Q: What does r²SCAN+rVV10 give for melt-quenched amorphous GeSiAsTe (atomic ratio Ge:Si:As:Te = 12:26:14:48) (remark: a learned potential made the glass; its conductivities tend to be high)?
A: The k_min(300 K) in the Cahill-Pohl model is 0.29 W/m-K, the Cahill minimum lattice thermal conductivity κ_min at high temperature is 0.29 W/m-K, the v_L is 2.53 km s⁻¹ and the shear-wave velocity V_S is 1.39 km s⁻¹.